SrPdO3 (space group Pbca); r2SCAN+rVV10, with faces that a learned potential relaxed and DFT didn't; E_f (5 nm NP, from slabs relaxed by MLIP, not DFT) -1.575 eV/atom